{"formula": "NaPrZn7Al", "sg": "Pmm2", "xc": "r²SCAN", "volume per atom [A^3/atom]": 18.8}